When the (010) surface of Pb3CdSeTe3 in Cm (4.4 Å film) is calculated with PBEsol, the electron affinity is 3.4 eV.
When a (1 1 0)-oriented surface of orthorhombic HfSbTi$_{2}$ in Cmcm, no. 63 (thickness t = 7.6 Å) is calculated with SevenNet-0 (machine-learned potential), the surface energy is 1.7 J/m².
We ran PBEsol on a substitutional Cu impurity at the Ga site in monoclinic Ba$_{3}$Ga$_{2}$Si$_{4}$ in C2/m, no. 12 (substituted fraction x = 1/6) and found that its density of states within about 0.4 eV of the Fermi level is 0.435 states/eV per atom.
We ran r²SCAN+SOC on a (10-10)-oriented surface of L11 AuCu (thickness t = 12.2 Å) and found that its density of states within about 0.2 eV of the Fermi level is 0.298 states/eV per atom.